Calculated properties

formula; space group; case; method; remark; result
Al6AsSb5; Pmm2; -; DFT-PBEsol; doubtful; ε_s 13
HgAgRbSe2; I-4m2; -; DFT-PBEsol; -; "elastic stiffness c44 6.72 GPa; ν_H 0.340; longitudinal sound speed in the polycrystalline material 2.456 km/s; shear sound speed (polycrystalline) 1.209 km/s; Debye temperature (elastic) 135.6 K"
PbH3BrClF; Pnma; -; r²SCAN+D3(BJ); -; average volume per atom 21 Å³/atom
YSrF5; P4/mmm; -; DFT-PBEsol; without LO-TO splitting; highest phonon wavenumber at q = 0 (without LO–TO splitting) 435 cm-1
C6H10INO2; P-1; at 4 GPa; rVV10; doubtful; CBM effective mass 3.04 m_0
C4H5NO4Se; P-1; +2.4% uniaxial strain along [010]; HSE06+D3(BJ); -; average volume per atom 11 Å³/atom
TiTa2SiC4; P3m1; -; PET-OMat-S (machine-learned potential); -; ΔE_f -0.1 eV per atom
Fe6NiCo; Cmmm; -; PET-OMat-S (machine-learned potential); -; average volume per atom 11 Å³/atom
InAgSTe; R3m; -; PET-OMat-S (machine-learned potential); -; min. optical phonon freq. at Γ (imag. as negative) 27.34 cm-1
Zn3CoSr; Pm-3m; at p = 15 GPa; DFT-PBEsol; -; "unit-cell edge length a 4.375 Å; density 6.794 g/cm3; average distance from each atom to its closest neighbor 2.369 Å; average distance from the Sr site to its 12 nearest neighbors 3.094 Å"
Ge3Bi2Te6; R3m; -; r²SCAN+rVV10; -; electronic DOS in a window of about ±0.4 eV centered on the Fermi energy 0.248 states/eV per atom
TiTa4Mn5; P4/mmm; -; r²SCAN-L; -; average volume per atom 14 Å³/atom
TaMo3Se6Te2; Cm; -2% uniaxial strain along [100]; HISS; -; theoretical band gap E_g 0.0 eV
VNi2AgS4; P-42m; (001) biaxial strain, ε = +2%; DFT-PBEsol; doubtful: the average over energy may be far from the value at the Fermi level itself, and can even change the other way; electronic DOS in a window of about ±0.2 eV centered on the Fermi energy 0.794 states/eV per atom
Mg2Cu3Ge; P63/mmc; -; WC; -; theoretical band gap E_g 0.0 eV
Ga2Al5As4Bi3; R3m; with the lattice vectors of Ga2Al5P4Bi3; hybrid DFT (HSE06); -; theoretical band gap E_g 0.0 eV